The (11-20) surface of InAlAsSb (R3m) (5.9 Å film) was studied in DFT (PBE), where its density of states within about 0.2 eV of the Fermi level equals 0.352 states/eV per atom.